First-principles data

When GaBP2 (P-4m2) (uniaxial strain ∥ [001]: +0.5%) is calculated with optPBE-vdW, the atomic volume is 16 Å^3/atom.

We ran SCAN on GaTa3 (Pm-3n) and found that its atomic volume is 17 Å^3/atom.

We ran r2SCAN+SOC on Cu2AgSbTe4 (I-42m) (external pressure of 6 GPa) and found that its atomic volume is 27 Å^3/atom.

We ran DFT-LDA on YCrF6 (Fm-3m) and found that its atomic volume is 16 Å^3/atom.

When boron monoselenide (R-3m) is calculated with rev-vdW-DF2, the atomic volume is 16 Å^3/atom.

When CuPdSc (I4mm) is calculated with r2SCAN meta-GGA, the atomic volume is 16 Å^3/atom.

When CdAg2SiSe4 (I-42m) (uniaxial strain ∥ [001]: +0.5%) is calculated with rMS-RPBEl, the atomic volume is 26 Å^3/atom.

When luzonite-type Ga3InP4 is calculated with WC, the atomic volume is 21 Å^3/atom.

We ran rev-vdW-DF2 on Ba3SrPb2S8 (C2) and found that its atomic volume is 31 Å^3/atom.

When Sn3Cd2O8 (C2/m) is calculated with r2SCAN0, the atomic volume is 13 Å^3/atom.

When CaSnTe2 (C2/m) is calculated with DFT (PBEsol), the atomic volume is 31 Å^3/atom.

We ran HSE06 hybrid DFT on Pt3Ag2La (Cmmm) and found that its atomic volume is 20 Å^3/atom.